Simulation summary

Stillinger-Weber (force field) run on orthorhombic ordered HgS0.25Se0.75 [Amm2] finished: modulus of rigidity (Hill average) = 19.99 GPa, Hill Young's modulus E_H = 53.52 GPa, Voigt-Reuss-Hill Poisson ratio ν_VRH = 0.339, longitudinal sound velocity v_l (polycrystalline) = 3.175 km/s, transverse sound velocity v_t of the polycrystalline aggregate = 1.568 km/s, Debye temperature Θ_D from the average sound velocity = 173.9 K
HSE12s+SOC run on tetragonal TlKSe2 (101) [I4/mcm], 13.2 Å thick film finished: electron affinity = 3.39 eV